H/Si(001)-(2×1) (fully covered apart from the reacting sites), band of the antisymmetric B-H stretch of BH2 bonded to two Si (one mode per cell) at the reacting site after the step B2H6(g) → BH3* + BH3(g) (at the two atoms of one dimer (bare Si and bare Si)), simulation cell of 2.4 nm² by DFT (PBEsol) (remark: not checked against measurements; the product may have lower forms) -> infrared intensity I⊥ (per cell, field perpendicular to the surface plane) 0.0 km/mol
β-Si₃N₄(0001) covered with NH₂ (6.0 nm⁻²) and NH (6.0 nm⁻²), band of the antisymmetric N-H stretch of weakly hydrogen-bonded NH2 bonded to Si (4 modes per cell) at the reacting site before the step N-MoF5* + N2H4 → N-MoF4(NHNH2)* + HF (earlier: MoF6 binds at N-H and loses F as HF; one surface proton had also moved), simulation cell of 1.5 nm² by r2SCAN+rVV10 (remark: not checked against measurements) -> infrared intensity I⊥ (per cell, field perpendicular to the surface plane) 13 km/mol
(101̄0) face of AlN whose topmost Al atoms each carry one NH₂ and whose topmost N atoms each carry one H, band of the N-H stretch of hydrogen-bonded NH bonded to three Al (one mode per cell) at the reacting site after the step N-H* + MoO2Cl2 → N-MoO2Cl* + HCl, simulation cell of 0.9 nm² by DFT (PBEsol) (remark: not checked against measurements; the product may have lower forms) -> infrared intensity I⊥ (per cell, field perpendicular to the surface plane) 110 km/mol
hydroxylated α-cristobalite SiO₂(101) (single silanols, 4.9 OH/nm²), band of the O-H stretch of OH bonded to Si (3 modes per cell) at the reacting site before the step O-H* + SiMe3Cl → O-SiMe2Cl* + CH4, simulation cell of 1.6 nm² by r2SCAN+rVV10 (remark: not checked against measurements) -> infrared intensity I⊥ (per cell, field perpendicular to the surface plane) 12 km/mol
hydroxylated monoclinic HfO2(-111), with 2.3 terminal OH, 2.3 bridging OH and 2.3 H2O per nm², band of the free O-H stretch of hydrogen-bonded OH2 bonded to Hf (3 modes per cell), 1.3 nm² cell by rev-vdW-DF2 (remark: not checked against measurements) -> infrared intensity I⊥ (per cell, field perpendicular to the surface plane) 0.2 km/mol
(0001) surface of GaN with three quarters of the outermost gallium atoms bonded to NH₂ and the remainder to NH₃, band of the torsion of NH2 bonded to Ga (the highest in wavenumber of 4 such; one mode per cell), simulation cell of 1.0 nm² by DFT (PBEsol) (remark: not checked against measurements; the slab has an unscreened polarization field) -> infrared intensity I⊥ (per cell, field perpendicular to the surface plane) 40 km/mol
hydroxyl-terminated α-Al₂O₃(0001) (15.3 μ-OH/nm²), band of the symmetric C-H stretch of CH3 bonded to Si (3 modes per cell) at the reacting site after the step O-H* + SiMe3(NMe2) → O-SiMe3* + HNMe2, simulation cell of 1.4 nm² by rev-vdW-DF2 (remark: not checked against measurements; the product may have lower forms) -> infrared intensity I⊥ (per cell, field perpendicular to the surface plane) 11 km/mol
Ge(100)-(2×1) surface made up of H–Ge–Ge–OH dimers with all OH groups on one side of the row, band of the torsion of OH bonded to Ge (one mode per cell) at the reacting site after the step O-H* + Hf(NMe2)4 → O-Hf(NMe2)3* + HNMe2, simulation cell of 1.3 nm² by DFT (PBEsol) (remark: not checked against measurements; the product may have lower forms; rough, from few k-points) -> in-plane IR intensity per cell (x + y) 59 km/mol